First-principles data

* α-cristobalite SiO$_2$(101) with 4.9 single Si-OH groups per nm², reaction O-WCl4* + N2H4 → O-WCl3(NHNH2)* + HCl (co-reactant's ligand exchange; following O-H* + WCl5 → O-WCl4* + HCl; the grafted W is bonded to one O and one OH of the surface), 1.63 nm² surface cell: HSE06-D3(BJ)//r2SCAN+rVV10 with a ωB97M-V cluster correction (remark: not checked against measurements) E$_{ads}$ of the unreacted molecule (negative = bound) -1.77 eV
* amorphous ternary oxide containing gallium and zinc in a mole ratio of 1 to 5, Zn atom (bonded to 4 O; 3.28 Å from the defect) at an O vacancy holding one H (charge +1; as H on metal; the missing O was bonded to 1 Ga and 3 Zn; nearest metals Zn at 1.9 Å, Ga at 2.0 Å, Zn at 2.0 Å, Zn at 2.4 Å and Zn at 3.1 Å): r2SCAN meta-GGA (remark: not checked against measurements; a learned potential made the glass; without the cell's charged background, about 0.2 eV higher per unit of positive charge; with the core hole its sign may differ) initial-state Zn 1s core-level binding energy shift relative to the Zn average in the defect-free film -0.35 eV, initial-state zinc 1s core-electron binding energy minus that of the same atom without the defect 0.01 eV